At the HSE06 level, a neutral Mo-site vacancy in a sheet of molybdenum disulfide (MoS2) (in-plane strain ε_xx = ε_yy = -2.4%, 36 atoms per cell) shows an ionisation energy of 5.99 eV. According to PW91, the (001) surface of α-cristobalite GeO2 (P41212) (11.0 Å film) (remark: doubtful: it includes the strain energy of another functional's geometry) has a surface energy per unit area of 1.39 J/m^2. According to r²SCAN, Ga4AsPSb2 (Pm) has a polycrystalline longitudinal sound velocity of 4.782 km s⁻¹, an isotropic aggregate V_S of 2.818 km s⁻¹ and an elastic-constant Debye temperature T_D of 318.2 K. At the PBEsol level, SnSiGe2O8 (P2) shows an isotropic aggregate V_S of 4.447 km s⁻¹ and an elastic-constant Debye temperature T_D of 696.8 K.